| compound | symmetry | functional | result |
|---|---|---|---|
| RbAu(IO₃)₄ | C2, no. 5 | DFT-r2SCAN | α_e 7.84; Fröhlich electron-phonon coupling parameter for holes 7.06; averaged LO-phonon energy E_LO 38 meV |
| cesium cadmium orthophosphate | P2₁, no. 4 | DFT-r2SCAN | α_e 3.51; electron polaron binding energy E_p 130 meV; m*_pol (electron) 1.1 mₑ; Fröhlich electron-phonon coupling parameter for holes 13.3; averaged LO-phonon energy E_LO 35 meV |
| Na₅ErMo₄O₁₆ | I4₁/a, no. 88 | DFT-r2SCAN | α_e 6.13; Fröhlich electron-phonon coupling parameter for holes 8.85; averaged LO-phonon energy E_LO 52 meV |
| CaZn2Si2O7·H2O | Aea2 | DFT-r2SCAN | α_e 2.36; electron polaron binding energy E_p 146 meV; m*_pol (electron) 0.72 mₑ; averaged LO-phonon energy E_LO 60 meV |
| K2Ca4USi4O16 | P-1 | DFT-r2SCAN | α_e 59.5; Fröhlich electron-phonon coupling parameter for holes 6.66; averaged LO-phonon energy E_LO 54 meV |
| PdTeO3 | P21/m | r²SCAN+rVV10 and r²SCAN | α_e 1.04; electron polaron binding energy E_p 48 meV; m*_pol (electron) 0.81 mₑ; Fröhlich electron-phonon coupling parameter for holes 1.59; polaron binding energy E_p (holes) 77 meV; h⁺ polaron eff. mass 2.2 mₑ |
| YInTeSe | R3m | r²SCAN+rVV10 and r²SCAN | α_e 1.50; electron polaron binding energy E_p 30 meV; m*_pol (electron) 0.96 mₑ; Fröhlich electron-phonon coupling parameter for holes 0.814; polaron binding energy E_p (holes) 16 meV; h⁺ polaron eff. mass 0.26 mₑ |
| Ca₅VN₅ | Pbcm, no. 57 | DFT-r2SCAN | α_e 1.58; electron polaron binding energy E_p 93 meV; m*_pol (electron) 0.91 mₑ; Fröhlich electron-phonon coupling parameter for holes 2.91; polaron binding energy E_p (holes) 175 meV; h⁺ polaron eff. mass 4.4 mₑ |